Calculated properties

BaPbCu4O6 in C2/m, monoclinic was studied in r2SCAN, where its E_form equals -1.12 eV per atom.

HgSnSe2 in P4/mmm, tetragonal was studied in HSE06, where its E_form equals -0.26 eV per atom.